DFT results

r²SCAN+rVV10 run on YSBr (space group Pmmn, no. 59) finished: exfoliation energy = 12.9 meV/Å², exfoliation energy = 47 meV/atom, layer ionisation energy = 7.18 eV, layer electron affinity = 3.78 eV, layer thickness between outermost nuclei = 6.21 Å